First-principles data

revPBE run on Ru3Al2Sc (#164) (remark: doubtful: it includes the strain energy of another functional's geometry) finished: formation energy referenced to the Pm-3m phases of ScRu and AlRu = 1.127 meV/atom